1. bare GaN(10-10), surface Ga atom (bonded to 4 N, and to Hf of the adsorbate; 1.2 Å below the adsorbate-free surface's top heavy atom) beside the adsorbed product of the step HfCl4 → HfCl3* + Cl*, coverage 1.01 per nm²: r2SCAN+rVV10 (remark: the product may have lower forms) shortest Ga–N bond length 1.85 Å, distance from Ga to its farthest bonded N neighbor 2.01 Å, d(Ga–Hf_ads) 2.67 Å